Computed values

Sc7InN8 (C2/m) was studied in DFT-PBEsol, where its electron band mass equals 0.26 m_0. Rb3Ca2Cl7 (I4/mmm) (under biaxial strain of -1% in the (110) plane) was studied in DFT-PBEsol, where its electron band mass equals 0.43 m_0. LaOBiS2 (P4/nmm) was studied in PBE+D3(BJ), where its electron band mass equals 0.26 m_0. Within DFT-PBEsol, BaSrZn2O2S2 (Amm2) (under biaxial strain of -2.25% in the (001) plane) is found to have an electron band mass of 0.43 m_0.